| Formula | Space group | Method | Remark | Enthalpy of mixing ΔH$_{mix}$ from the I4/mmm end members BaIr$_2$As$_2$ and BaCo$_2$As$_2$ [meV per atom] |
|---|---|---|---|---|
| Ba2CoIr3As4 | C222 | PBEsol+SOC | doubtful: it includes the strain energy of another functional's geometry | 7.414 |